First-principles data

Task: estimate the rev-vdW-DF2//r²SCAN+rVV10 result for the reaction NH2* → NH* + H* (decomposition of an adsorbed fragment; the group's H moves to a surface Si atom that is two bonds from its site, and its N atom bonds to a surface Si atom that is bonded to its site) at the two atoms of one dimer (Si-NH2 and Si-H) on otherwise clean Si(001)-(2×1) surface (slab model with a 2.36 nm² lateral cell) (remark: r2SCAN+rVV10 missed its lab check on barriers; a spin crossing wasn't calculated; its electronic state is in doubt).
Answer: activation barrier 1.98 eV and reverse barrier 1.27 eV

Q: What does r²SCAN+rVV10 give for a Pca2_1 Hf₀.₅Zr₀.₅O₂ (011) slab in vacuum (8 cation layers) (polarization along the c axis, alternating Hf/Zr layers, coverage of 3 HCl per 37 Å² on each surface) (remark: not checked against measurements; it may have no barrier to the lower form; some molecules are loosely bound and turn easily; sensitive to the arrangement of H; only metastable; the k-mesh can miss a band edge)?
A: The ionisation energy (polarization's positive face) is 6.87 eV, the electron affinity (polarization's negative face) is 4.51 eV and the calculated band gap (counting any surface states) is 2.97 eV.

Q: What does HISS give for Sn_Ti in anatase (O₂Ti) (total spin moment of 1 μB in the +1 charge state and 0 μB in the 0 charge state)?
A: The mass-weighted displacement ΔQ between the charge states (+1/0) is 2.48 amu^½ Å and the largest displacement of an atom between the charge states (+1/0) is 0.20 Å.

Task: estimate the DFT (r2SCAN) result for Al₃Ru₂ (I4/mmm) (structure type Os₂Al₃, shear plane (010), shear direction [100], other σ_ij = 0).
Answer: stiffness of the softest long-wavelength acoustic wave (at 17.5% shear strain) 29.4 GPa and stiffness of the softest long-wavelength acoustic wave (at 21% shear strain) 25.3 GPa

Task: estimate the DFT (PBEsol) result for Ta occupying a Si site at the coincidence-site-lattice Σ5 (310)[001] symmetric tilt boundary in fluorite CoSi₂ (A = 0.89 nm² per solute) (remark: not checked against measurements; the fracture surfaces are metastable).
Answer: Rice-Wang change in the work of separation per solute atom (negative if embrittling) (solute at its most stable site on either fracture surface) -0.47 eV

Q: What does DFT (r2SCAN) give for substitutional As on the Ge site at a perfect screw dislocation in Ge (Fd3̄m) (Burgers vector 1/2⟨110⟩, line along ⟨110⟩, core structure: glide set, reconstructed with a double period, one defect per 16.1 Å of line)?
A: The distance from As to its nearest atom (in the bulk, charge +1) is 2.50 Å and the Löwdin charge of As (in the bulk, charge +1) is 0.08 e.

Q: What does r²SCAN with semicore states give for an O atom (bonded to 3 In and 1 Zn at 1.95 to 2.28 Å) in amorphous indium zinc oxide with an atomic In:Zn ratio of 2:1 (melt-quench model no. 3, without defects) (remark: such values missed their lab check; a learned potential made the glass)?
A: The quadrupole coupling C_Q of ¹⁷O is -1.13 MHz.

Task: estimate the r²SCAN+rVV10 result for the Wulff shape of monoclinic (P21/c) HfO2 (with water at a chemical potential of -1.0 eV from a free molecule's energy at 0 K, built from the faces (-101), (-111), (001), (010), (011), (100), (101), (110), (111)) (remark: not checked against measurements).
Answer: area share of the (101) faces 2 %

Task: estimate the r²SCAN ΔSCF on r²SCAN+rVV10 geometries result for an N atom (bonded to 2 C and Si, and to Zn of the surface) of intact adsorbed SiMe3(NMe2) on bare zinc-blende ZnS(110) (coverage 0.82 per nm²) (remark: not checked against measurements).
Answer: core-level N 1s binding-energy shift (relative to N bonded to 2 C and Si in gaseous SiMe3(NMe2)) 0.84 eV, initial-state part of the N 1s shift (relative to N bonded to 2 C and Si in gaseous SiMe3(NMe2)) 2.45 eV and final-state (screening) part of the N 1s shift (relative to N bonded to 2 C and Si in gaseous SiMe3(NMe2)) -1.61 eV

Q: What does r²SCAN on r²SCAN+rVV10 geometries give for an F atom (bonded to Mo; F-Mo 1.85 Å) of intact adsorbed MoF6 on bare (101̄0) face of GaN (surface concentration Γ = 1.01 nm⁻²)?
A: The Bader charge of F (ground state) is -0.54 e.

Q: What does DFT (r2SCAN) give for K_Si in HfO₄Si (I4₁/amd)?
A: The Bader charge of the K atom (defect charge +3) is 0.81 e, the Bader charge of the K atom (defect charge +2) is 0.79 e, the Bader charge of the K atom (defect charge +1) is 0.79 e, the Bader charge of the K atom (defect charge 0) is 0.78 e, the Bader charge of the K atom (defect charge -1) is 0.80 e and the Bader charge of the K atom (defect charge -3) is 0.77 e.

Q: What does PBE0-D3(BJ) on r²SCAN+rVV10 geometries give for the reaction Sn-O + H2 → Sn-H + H-O of one molecule with one Sn-O bond in ZnSnO₃ glass (one reaction site selected for a low transition state, bond length 1.96 Å, 5 O on the attacked Sn, 2 Zn and 1 Sn on the leaving O, angles to that bond at O of 104° and 124°) (remark: a learned potential made the glass; reducing the cations instead may be far more favourable; the attacked bond doesn't fully break)?
A: The calculated gap of the cell at Γ (in the product) is 3.27 eV.

Task: estimate the harmonic transition-state theory on rev-vdW-DF2 result for fluorine loss from adsorbed SiClF₂ (SiClF₂* → SiClF* + F*) on the Mo/Si-terminated (110) slab of tetragonal MoSi₂ (remark: this method missed its lab check on barriers).
Answer: log10 of the backward rate constant in s⁻¹ (300 °C, per site at unit coverages) 11.0

Q: What does LAK on r²SCAN geometries give for an O atom (bonded to 2 In and 2 Zn; 3.33 Å from the defect) at interstitial H (charge -1; as H on metal; nearest metals Zn at 1.6 Å, Zn at 1.9 Å, In at 2.2 Å, Zn at 3.0 Å and In at 3.4 Å) in amorphous indium zinc oxide with an atomic In:Zn ratio of 1:2 (remark: such values missed their lab check; a learned potential made the glass; usually not the lowest form at this charge)?
A: The quadrupole coupling C_Q of ¹⁷O is 2.41 MHz.

Q: What does r²SCAN+rVV10 give for MoCl5 adsorbed on bare rutile SnO2(110) (coverage 0.78 per nm², reacted: split into MoCl3 (on O and Sn) and 2 × Cl (on Sn), 2 Mo-Cl bonds opened) (remark: not checked against measurements; depends on the slab's thickness; other products may be lower)?
A: The reactive adsorption energy from the gas (negative if exothermic) is -3.58 eV.

Q: What does RPBE//rev-vdW-DF2 give for the dissociation of adsorbed Mo(C₆H₆) into adsorbed Mo and adsorbed C₆H₆ on the Mo(321) surface at an initial oxygen coverage of 16.2 atoms/nm² (slab area 1.11 × 10⁻¹⁴ cm² per cell) (remark: an adsorbed state may be short-lived; the surface itself rearranges; the layer rearranges into a higher form than its reference, and a lower one may exist; a lower path may have been missed; only an estimate, as no saddle converged; the top lies below the separated reactants or products)?
A: The activation barrier from the adsorbed reactant is 1.40 eV.

Q: What does r²SCAN+rVV10 give for 1H-MoS₂ monolayer (free-standing) with one upper-face S replaced by O, plus one B atom (remark: r2SCAN+rVV10 missed the one such barrier measured; bonds of the sheet break open; a trap on the path costs more to leave; only between two bound sites, not for getting free)?
A: The barrier to pass through the sheet from where it lands (from above) is 1.37 eV and the barrier to pass through the sheet from where it lands (from below) is 1.49 eV.

Q: What does rev-vdW-DF2 give for CH₃CH₂I* dissociation to C₂H₅* + I* on F/Ru(0001) with 11.8 F atoms/nm² (slab area 1.02 × 10⁻¹⁴ cm² per cell) (remark: not checked against measurements; the layer rearranges into a higher form than its reference, and a lower one may exist)?
A: The reaction energy (each species adsorbed separately) is 0.31 eV.

Q: What does DD-PBE0 on HSE06 geometries give for the W_In–V_In center in GaInO₄Zn (P2/m) (row-ordered Ga/Zn, charge state -1, S = 1/2, at the In site (6 O, average distance 2.19 Å) and the In site (6 O, average distance 2.19 Å), approximately C1 symmetry) (remark: sensitive to the k-mesh)?
A: The net spin on all the Ga atoms is 0.01 electrons, the net spin on all the In atoms is 0.04 electrons, the net spin on all the O atoms is 0.19 electrons, the net spin on all the W atoms is 0.76 electrons and the net spin on all the Zn atoms is 0.00 electrons.

Q: What does ωB97X-D3(BJ) give for the gas-phase ligand exchange TaH3Cp2 + SiH2Cl2 → TaH2Cp2Cl + SiH3Cl?
A: The activation entropy at 298 K and 1 bar (from separated reactants, singlet path) is -170.1 J/(mol K) and the zero-point contribution to the activation enthalpy (from separated reactants, singlet path) is 9.3 kJ/mol.

Task: estimate the LAK on r²SCAN geometries result for an O atom (bonded to 2 Ga and 1 Zn; 2.60 Å from the defect) at an O vacancy holding two H (charge 0; as two H on metals; the missing O was bonded to 2 Ga and 1 Zn; nearest metals Ga at 1.7 Å, Zn at 1.8 Å, Ga at 2.1 Å, Ga at 3.0 Å and Ga at 3.3 Å) in amorphous gallium zinc oxide with an atomic Ga:Zn ratio of 2:1 (remark: such values missed their lab check; a learned potential made the glass).
Answer: quadrupole coupling C_Q of ¹⁷O 4.64 MHz

Task: estimate the DFT (r2SCAN) result for the Ge_Al–Y_Al center in α-Al₂O₃ (net charge +1 e) (remark: such values missed their lab check).
Answer: initial-state O 1s binding-energy shift from the perfect crystal (mean over 3 atoms 1.5 Å from the defect's centre) 0.74 eV, initial-state O 1s binding-energy shift from the perfect crystal (mean over 3 atoms 2.8 Å from the defect's centre) 0.07 eV, initial-state O 1s binding-energy shift from the perfect crystal (mean over 3 atoms 2.9 Å from the defect's centre) 1.02 eV and initial-state O 1s binding-energy shift from the perfect crystal (mean over 2 atoms 4.3 Å from the defect's centre) 0.50 eV

Q: What does DD-PBE0 on HSE06 geometries give for the O_C–Sc_Si center in 4H-CSi (4H polytype, charge 0, spin 1/2, on the hexagonal site of C and the quasi-cubic site of Si, about C1 symmetry, nucleus: O with 2 Si at 1.73 Å and 1 Sc at 2.05 Å, part of the defect, 2.54 Å from the atom with the most spin)?
A: The isotropic ¹⁷O hyperfine coupling a is -102 MHz, the axial ¹⁷O hyperfine coupling b (A∥ = a + 2b) is -10.9 MHz, the quadrupole coupling eQVzz/h of ¹⁷O is -5.28 MHz and the net spin on the atom (in its Voronoi cell) is 0.101 electrons.

Q: What does PBEsol + non-self-consistent spin-orbit coupling on rescaled r²SCAN geometries give for a freestanding 0.76 nm (111) film of OsSi (Pm3̄m) (9 atomic planes, top and bottom surfaces terminated by silicon)?
A: The density of states at the Fermi level is 0.387 states/(eV atom).

Q: What does HISS give for a Si dangling bond (backed by three Si) near the interface of SiO2 on Si(001) (0.7 Å into the Si from interface 2, total charge -1, reaction: Si-H + H in a bond of the channel → bare Si + H2) (remark: one path at one site in one model; the bonds that change differ from those named; the same calculation in HSE06 missed its lab check)?
A: The forward barrier is 1.02 eV, the reverse barrier is 1.10 eV and the reaction energy (final less initial state) is -0.07 eV.

Task: estimate the HSE06 on r²SCAN+rVV10 geometries result for GaN in the flat-layer P6_3/mmc-type hexagonal structure (planarity imposed), 33.3% of cation sites occupied by Gd (ε_xx = ε_yy = -2% referred to the wurtzite phase's (0001) plane, one SQS realization, Ga₃₂Gd₁₆N₄₈) (remark: not checked against measurements).
Answer: energy relative to the wurtzite film 391.0 meV per formula unit

Q: What does HSE06-D3(BJ)//r²SCAN+rVV10 give for the reaction Cl* + H* → HCl(g) (recombinative desorption) at the two atoms of one dimer (Ge-Cl and Ge-H) on otherwise clean Si(001)-2×1, with its top three layers of Ge (slab model with a 2.36 nm² lateral cell) (remark: not checked against measurements)?
A: The reaction energy (to the adsorbed products, before desorption) is 1.53 eV and the desorption energy of the gaseous product is 0.34 eV.

Q: What does r²SCAN+rVV10 give for the reaction AsH3(g) → AsH2* + H* (dissociative adsorption; AsH2 goes to the Al rest atom and H to the Al adatom) at an adatom and the nearest rest atom (bare Al and bare Al) on clean AlN(0001)-2×2 with Al adatoms (1.00 nm² cell) (remark: this method missed its lab check on barriers; one fragment hasn't reached its own site)?
A: The activation barrier (from the adsorbed state) is 0.51 eV and the transition-state energy (relative to the separated reactants) is -0.65 eV.

Q: What does DFT (r2SCAN) give for B diffusion along the Σ9 (221)[11̄0] symmetric tilt grain boundary in bcc W (remark: this method missed its lab check)?
A: The segregation energy from its most stable site in bulk W (negative if bound) is -3.47 eV.

Task: estimate the r²SCAN molecular dynamics result for the recoil ejection of O from the surface of initially bare TiN(100), then modified (N replaced by 2 O: 8.4 per nm²) (kick along the outward normal to the O atom, which has 3 O-Ti bonds to the surface and lies 0.21 Å below the highest atom, 0.71 nm² cell at 0 K, one trajectory after a recoil of 11.51 eV).
Answer: force pulling the O back (at 4.63 fs) 3.24 eV/Å, force pulling the O back (at 9.63 fs) 4.97 eV/Å, force pulling the O back (at 14.37 fs) 4.96 eV/Å, force pulling the O back (at 21.11 fs) 2.85 eV/Å, force pulling the O back (at 29.07 fs) 2.00 eV/Å and force pulling the O back (at 38.3 fs) 1.50 eV/Å

Q: What does r²SCAN+rVV10 give for monoclinic (P21/c) HfO₂ with La on 12.5% of the cation sites and compensating vacancies on 3.12% of the O sites, with the dopants filling adjacent cation planes in turn, normal to the polar phase's a axis (supercell of Hf₂₈La₄O₆₂, σ_ij = 0 for all components)?
A: The mean Bader charge of La is 2.14 e, the mean Bader charge of Hf is 2.71 e and the mean Bader charge of O is -1.36 e.

Task: estimate the DD-PBE0 on HSE06 geometries result for the F_O–Ge_Y center in cubic O₃Y₂ (-1 charge state, spin-1/2, at the Y site with 6 O neighbors at an average distance of 2.28 Å, near-C1 symmetry).
Answer: net spin on all the F atoms 0.00 electrons, net spin on all the Ge atoms 0.54 electrons, net spin on all the O atoms 0.29 electrons and net spin on all the Y atoms 0.16 electrons